compound & symmetry & case & theory & electron work function [eV] \\
\hline
La$_3$Zn$_{11}$ (100) & Immm & - & r2SCAN+rVV10 & 3.85 \\
Mn$_4$FeAl$_5$ (103) & P4/mmm & - & r2SCAN & 4.35 \\
MgPd$_2$Sn$_2$ (100) & Pmmn & - & r2SCAN & 4.49 \\
V$_6$ReGa (110) & Pm-3 & - & r2SCAN & 3.87 \\
Zr$_5$Al$_3$N (10-12) & P6$_3$/mcm & - & PBEsol & 4.06 \\
Sc$_4$Te$_4$Se (201) & C2/m & - & r2SCAN+rVV10 & 4.04 \\
NiPdTe (111) & Pnma & nonmagnetic calculation & PBEsol & 4.74 \\
Hf$_2$ZnN (041) & Cmcm & - & r2SCAN & 4.03 \\
Hf4RhCu & P4/mmm & (110) surface & r2SCAN+rVV10 & 4.07 \\
Ti$_2$Pd$_2$Pt (001) & Cmcm & - & r2SCAN+rVV10 & 4.42 \\
LaNiCuSn$_2$ (111) & P4/nmm & nonmagnetic calculation & r2SCAN & 3.91 \\
Ti$_4$Nb$_3$Mo$_2$ (010) & P-1 & - & r2SCAN & 4.51 \\